DFT results

Formula, Symmetry, System, Method, Calculated band gap [eV]
InGa3PAs3, R3m, "(11-20) surface, 6.1 Å film", DFT (PBEsol), 0.25
(1 0 0) orthorhombic Ba2 F6 Pb1 surface, Immm, 4.3 Å thin film, HSE06 hybrid DFT, 6.33
Hf2 Rh1 Zn1, -, "(110) thin film, approximately 9 Å thick, with Au on the outermost Rh sites", HSE06 hybrid DFT, 0.00
(1 0 0) tetragonal Cd2 Se1 Te2 Zn1 surface, I4̄m2, 8.8 Å thin film, GLLB-SC, 2.35